{"compound": "In3IrSc4", "space_group": "P4/mmm", "method": "r2SCAN", "logarithmic derivative of the magnetic moment with respect to volume": 0.70, "bulk modulus B [GPa]": 84.8}
{"compound": "Pd9Mn2Nb", "space_group": "P4/mmm", "method": "r2SCAN", "formation energy [eV per atom]": -0.41}
{"compound": "NaCHN4·H2O", "space_group": "Pmma", "method": "r2SCAN+rVV10", "B/G": 2.47, "vl [km s⁻¹]": 5.00, "transverse elastic wave velocity vt [km s⁻¹]": 2.57, "mean sound speed [km s⁻¹]": 2.87, "TD [K]": 397, "minimum phonon thermal conductivity [W m⁻¹ K⁻¹]": 1.2}
{"compound": "HfYCa2P4", "space_group": "P2/m", "method": "r2SCAN", "V/N [Å³/atom]": 22.4}
{"compound": "Ag5F6", "space_group": "C2/m", "method": "r2SCAN", "number of 4d electrons per silver atom in filled states": 9.8, "silver 4d band centre (filled states only, Fermi level at zero) [eV]": -1.72, "number of 2p electrons per fluorine atom in filled states": 5.7, "fluorine 2p band centre (filled states only, Fermi level at zero) [eV]": -4.08}
{"compound": "Ca2IrGe3", "space_group": "Fmmm", "method": "r2SCAN", "number of 5d electrons per iridium atom in filled states": 8.4, "iridium 5d band centre (filled states only, Fermi level at zero) [eV]": -2.39, "number of 4s electrons per germanium atom in filled states": 1.5, "germanium 4s band centre (filled states only, Fermi level at zero) [eV]": -8.76, "number of 4p electrons per germanium atom in filled states": 3.2, "germanium 4p band centre (filled states only, Fermi level at zero) [eV]": -3.04}
{"compound": "Mg2Si2As3P", "space_group": "C2", "method": "r2SCAN shifted to the HSE06 gap", "static refractive index n(0)": 2.89, "clamped-ion dielectric permittivity ε(∞)": 8.37, "RI at 589 nm": 3.23, "static electronic birefringence": 0.032, "optical birefringence at 589 nm": 0.078, "absorption threshold for vertical transitions at α = 1 μm⁻¹ [eV]": 2.67}
{"compound": "C23H15NO", "space_group": "P-1", "method": "r2SCAN+rVV10", "electron effective mass m* [m_e]": 3.00}
{"compound": "Rh6Mo5V", "space_group": "Immm", "method": "r2SCAN", "spectral width of the hyperbolic regime [eV]": 0.00, "mean imaginary part of the interband dielectric function from 800 to 2500 nm": 38}
{"compound": "InI3", "space_group": "C2/c", "method": "r2SCAN+rVV10", "average QTAIM atomic volume of In [Å3]": 19.8, "average QTAIM atomic volume of I [Å3]": 51.0}
{"compound": "BiSrF5", "space_group": "Pbcm", "method": "r2SCAN", "energy separation between the two highest valence bands [eV]": 0.00}
{"compound": "LiMnF4·H2O", "space_group": "Pnma", "method": "r2SCAN+U", "B/G": 1.59, "vl [km s⁻¹]": 5.53, "transverse elastic wave velocity vt [km s⁻¹]": 3.24, "mean sound speed [km s⁻¹]": 3.59, "TD [K]": 499, "minimum phonon thermal conductivity [W m⁻¹ K⁻¹]": 1.5}